Computed values

With HSE, we obtain for Mn substituting for Cu in La2CuO4 in Cmce (1 in 4) (remark: doubtful: the cells may be in different spin or electronic states, so their differences needn't come from the stated change) a density of states within about 0.4 eV of the Fermi level of 0.001 states/eV per atom. With GGA-PBEsol, we obtain for NaSr2O6At in Fm-3m (remark: doubtful) a hole mass (harmonic mean over directions) of 1.346 m_e. With optB88-vdW, we obtain for an atomically thin sheet of CaO4Cl2 an electron affinity of 2.7 eV. Calculations on YHg3 in P63/mmc with r²SCAN yield a density of states within about 0.2 eV of the Fermi level of 0.463 states/eV per atom. With GGA-PBEsol, we obtain for NdRhSi3 in I4mm a density of states within about 0.4 eV of the Fermi level of 1.308 states/eV per atom, a spin polarisation near the Fermi level of 76.29 % and a largest spin moment on one atom of 3.167 μB. With r²SCAN, we obtain for the (001) surface of SrMg2Ag in Cmcm (16.9 Å thick layer) a density of states within about 0.2 eV of the Fermi level of 0.496 states/eV per atom. With r²SCAN+rVV10, we obtain for the (11-20) surface of Hf2PtNiSi2 in R3m (10.4 Å thick layer) an ionization energy of 4.2 eV. Calculations on Si on the Pd site in A15 V3Pd (doped with 12.5% silicon) with r²SCAN+SOC yield a density of states within about 0.4 eV of the Fermi level of 1.086 states/eV per atom. Calculations on Na3MoO3F3 in R3 with HSE yield a calculated band gap of 5.7 eV. Calculations on PtNi8 in I4/mmm with r²SCAN yield a lowest optical phonon at the zone centre (negative if imaginary) of 136.5 cm⁻¹. With MACE-MPA-0 (machine-learned potential), we obtain for Ge on the Ga site (site 2 of 2) in ordered In1.5Ga0.5O3 in R-3 (1 in every 4 substituted) a substitution energy of 0.7 eV. Calculations on a neutral Se vacancy defect in ScInSe2 in R-3m (28-atom simulation cell) with HSE yield a calculated widest gap near the Fermi level of 0.756 eV and a calculated gap between filled and empty levels of 0.756 eV.